α-cristobalite SiO<sub>2</sub>(101) with a single-silanol density of 4.9 nm⁻², loss peak (mostly the O-H stretch of OH bonded to Si) in the infrared difference spectrum (after less before, reacting groups only, field normal to the surface, 20 cm-1 line width) of the step O-H* + SiPh(OMe)3 → O-SiPh(OMe)2* + MeOH, A<sub>cell</sub> = 1.6 nm² | r²SCAN+rVV10 (remark: not checked against measurements; the product may have lower forms) | infrared intensity lost (per cell, as that of one line of the same height) 12 km/mol